Compound & Symmetry & Theory & Formation energy [eV per atom] \\
\hline
SrNi$_{2}$P$_{4}$ & Fddd & DFT (PBE) & -0.7 \\